DFT results

Calculations on trigonal HfZr3Al2C2 (P3m1, #156) with optB88-vdW yield a density of states within about 0.4 eV of the Fermi energy of 0.381 states/eV per atom.
With r²SCAN+SOC, we obtain for the tetragonal LaY4Au5(110) surface (P4/mmm, #123) (5.0 Å film) an electron work function of 3.19 eV.
With HSE06, we obtain for the rhombohedral ScHfP2(10-10) surface (R-3m, #166) (10.6 Å film) a density of states within about 0.2 eV of the Fermi energy of 0.364 states/eV per atom.
With SevenNet-l3i5 (machine-learned potential), we obtain for a neutral missing silver atom in monoclinic AgRhF4 (C2/c, #15) (24-atom cell, from the pure elements) (remark: doubtful: it relaxed to a cell whose proportions differ from the given one's by over 8%) a formation energy E_f of 0.56 eV.
With LDA, we obtain for the half-Heusler ZrPdGe(110) surface (6.5 Å film) an electron work function of 4.31 eV.
With r²SCAN, we obtain for Ca2PtPd3Si4 (P-4m2) a density of states within about 0.4 eV of the Fermi energy of 0.432 states/eV per atom.
Calculations on hexagonal Ca3Pd2Ga3Ge (P-62m, #189) with r²SCAN yield a computed VBM–CBM gap of 0.00 eV.
With MS-PBEl, we obtain for Hf6Ti6AlIn3 (Fmm2) (remark: doubtful: it includes the strain energy of another functional's geometry) an excess enthalpy over a mechanical mixture of Pmm2 Hf3Ti3Al2 and Pmm2 Hf3Ti3In2 of 2.810 meV per atom.
Calculations on the tetragonal VMoTaO6(100) surface (P-421m, #113) (7.1 Å film) with HSE06 yield a valence band maximum below the vacuum level of 6.20 eV.
Calculations on the tetragonal Sc4SiSe3(100) surface (I4/mmm, #139) (13.5 Å film) with BEEF-vdW yield an electron work function of 3.54 eV.
Calculations on a manganese substitutional on iron (site 2 of 3) in orthorhombic Fe3Pt4Ni (Pmma, #51) (1 in 12) with r²SCAN (remark: doubtful: the cells may differ in a second way, such as a distortion that only some of them made, so their differences needn't come from the stated change) yield an energy of substitution of -0.53 eV.
With HSE06, we obtain for the monoclinic Cu2HfS2Se(100) surface (C2/m, #12) (9.2 Å film) a computed VBM–CBM gap of 1.98 eV.
Calculations on a vanadium substitutional on silicon in davemaoite (CaSiO3) (Pm-3m, #221) (1 in 8) with r²SCAN+rVV10 (remark: doubtful: it includes the strain energy of another functional's geometry) yield an energy of substitution of 0.97 eV.
With r²SCAN, we obtain for a neutral Fe-on-Ag antisite (site 2 of 2) in FeAg2ZnO4 (P2/m) (32-atom cell) a density of states within about 0.4 eV of the Fermi energy of 0.212 states/eV per atom, a spin polarisation in the vicinity of the Fermi level of 26.59 %, a net spin magnetisation per cell of 21 Bohr magnetons and a largest on-site spin moment of 3.518 Bohr magnetons.
Calculations on the orthorhombic InAl4As3Sb2(010) surface (Imm2, #44) (8.4 Å film) with HSE12s yield a computed VBM–CBM gap of 1.33 eV.
Calculations on a neutral Sc vacancy (next to 6 Hf and 6 Sc) in Sc7Hf2 (P-31m) (27-atom cell) with HSE03 yield a density of states within about 0.4 eV of the Fermi energy of 1.311 states/eV per atom.
Calculations on a manganese substitutional on titanium (site 1 of 3) in trigonal Ti3NbAl2N2 (P3m1, #156) (1 in 12) with PBEsol (remark: doubtful) yield a net spin magnetisation per cell of 2.014 Bohr magnetons.
With r²SCAN, we obtain for triclinic Ti4CO5 (P-1, #2) a density of states within about 0.4 eV of the Fermi energy of 0.384 states/eV per atom.
Calculations on Sb substituting for As in BaTaRuAs2 (I-4m2) (1 in 10) with PET-OMat-S (machine-learned potential) yield an energy of substitution of 0.83 eV.
Calculations on a strontium substitutional on calcium in orthorhombic Ca2SnO4 (Pbam, #55) (1 in 8) with r²SCAN yield a unit-cell edge length a of 5.788 Å, a b-axis length of 9.772 Å, a lattice parameter c of 3.280 Å, a doped-site bond distance d_avg, averaged over the 7 nearest neighbours of 2.520 Å and an atomic volume change ΔΩ/Ω_0 of 1.780 %.
Calculations on a neutral cadmium-on-tellurium antisite (site 5 of 5) in trigonal Cd3Zn3SeTe5 (P3m1, #156) (36-atom cell, from the pure elements) with PBEsol yield a formation energy E_f of 2.54 eV.
With HSE06, we obtain for the (001) surface of Al (P4132) (8.7 Å film) (remark: doubtful: it includes the strain energy of another functional's geometry) a surface energy per unit area of 0.91 J/m^2. Experiment gives Al (Fm-3m) a mean surface energy of 0.98 J/m² (crystal-vapor).
With SCAN+rVV10, we obtain for tetragonal MgSc2Sn2 (P4/mbm, #127) (remark: doubtful: it includes the strain energy of another functional's geometry) a formation energy per atom of -0.63 eV per atom.
Calculations on a scandium substitutional on tantalum in cubic TaCo2Cu (Fm-3m, #225) (1 in 8) with MACE-MPA-0 (machine-learned potential) yield an energy of substitution of 0.15 eV.